DFT results

| Formula | Symmetry | System | measured | Method | Remark | Result |
|---|---|---|---|---|---|---|
| LaAuSe2 | C2/m | -3% biaxial strain parallel to (001), zero out-of-plane strain | - | r2SCAN | without LO-TO splitting | highest-frequency Γ mode without LO–TO splitting 251 1/cm |
| MgCdZn2Se4 | I-42m | - | - | MACE-MPA-0+D3(BJ) (machine-learned potential) | - | elastic stiffness constant C44 26.88 GPa; Hill-averaged Poisson ratio 0.347; aggregate compressional wave velocity VP 4.042 km s⁻¹; transverse wave speed cT in a polycrystalline solid 1.958 km s⁻¹; Debye temperature from elastic constants 224.1 K |
| Hf2ZrN | Cmmm | uniaxial strain ε = -1.2% along [010] | - | r2SCAN | - | distance from nitrogen to the furthest atom in its first coordination sphere 2.441 angstrom; average transverse strain 0.293 % |
| Hg2Ge2P3Sb | C2 | on the lattice of Cd2Ge2P3Sb | - | PET-OMat-S+D3(BJ) (machine-learned potential) | - | lowest ω_opt(Γ) (< 0 if imaginary) 30.74 1/cm |
| MnCo2Al3 | Cmmm | - | - | HSE06 | not the ground state | density of electronic states g(E) within roughly 0.4 eV on either side of the Fermi level 0.259 states/eV per atom; maximum site-projected spin moment 3.663 μB |
| InAl3As2P2 | P3m1 | - | - | HSE06 | - | calculated smallest valence-to-conduction band gap at the same k-point 2.274 eV |
| SrCa3Au4As4 | C2/m | - | - | LDA | doubtful: it includes the strain energy of another functional's geometry | alloy formation enthalpy from the P63/mmc parent compounds SrAuAs and CaAuAs 3.823 meV/atom |
| 2H-SiC | - | - | a = 3.08, c = 5.05 Å (2H (wurtzite)), density = 3.2 g/cm³ (2H wurtzite, single crystal, X-ray density, X-ray diffraction) | r2SCAN | - | lattice constant a 3.074 angstrom; lattice parameter c 5.047 angstrom; D_calc 3.223 g/cm3; average nearest-neighbor distance 1.882 angstrom; shortest Si–neighbor distance in the first coordination shell 1.882 angstrom; distance from silicon to the furthest atom in its first coordination sphere 1.897 angstrom |
| Sc3Sb2Se | P-3m1 | - | - | PBEsol | - | elastic stiffness constant C33 117.7 GPa; elastic stiffness constant C44 63.74 GPa; ħω_p (directional average) 3.415 eV; intraband plasma frequency ωp (E ∥ ab) 3.768 eV; ħω_p,c 2.569 eV; orientation-averaged ρλ product 23.85 10⁻¹⁶ Ω m² |
| In3AsSb2 | Pmm2 | - | - | PET-OMat-S+D3(BJ) (machine-learned potential) | - | E_form -0.07 eV/atom |
| SnGeSSe | R3m | - | - | HSE06 | - | calculated smallest valence-to-conduction band gap at the same k-point 0.579 eV |
| zircon-type ZrSiO4 | - | +2% isotropic strain within the (110) plane | - | TPSSh | - | calculated smallest valence-to-conduction band gap at the same k-point 6.005 eV |
| CdBi2HfO6 | R3 | - | - | r2SCAN-L | - | calculated smallest valence-to-conduction band gap at the same k-point 3.301 eV |
| CoIn2Cu | P4/mmm | - | - | r2SCAN | not the ground state | volume 15.8 A^3/atom |
| Co2PtNiAl2 | P-4m2 | - | - | HSE06 | - | calculated electronic band gap 0.00 eV |
| MnAl2S2Se2 | P1 | - | - | GW (G₀W₀@HSE06) | - | calculated electronic band gap 4.13 eV |
| Y2PtTe | R3m | - | - | r2SCAN | - | volume 27.4 A^3/atom |
| CaCuGa2Ge | I4mm | - | - | r2SCAN | - | ρ0λ along c 57.59 10⁻¹⁶ Ω m² |
| CdHgSeTe | Pm | uniaxial strain ε = +1.6% along [001] | - | Stillinger-Weber (force field) | - | strain energy per atom 1.315 meV/atom; applied uniaxial stress (σ > 0 for tension) 0.862 GPa |
| kotulskite (PdTe) | P63/mmc | -0.5% isotropic strain within the (0001) plane | - | PET-OMat-S (machine-learned potential) | - | lowest ω_opt(Γ) (< 0 if imaginary) 71.07 1/cm |
| CuYTe2 | I-42d | on the lattice of CuInTe2 | - | PBEsol | - | calculated smallest valence-to-conduction band gap at the same k-point 1.160 eV |
| Hf2TiN | Immm | - | - | r2SCAN+SOC | - | volume 16.2 A^3/atom |
| ScYO2 | R-3m | - | - | MACE-MPA-0 (machine-learned potential) | - | volume 16.1 A^3/atom |
| K2NaBi | F-43m | - | - | PET-OMat-S (machine-learned potential) | - | lowest ω_opt(Γ) (< 0 if imaginary) 61.82 1/cm |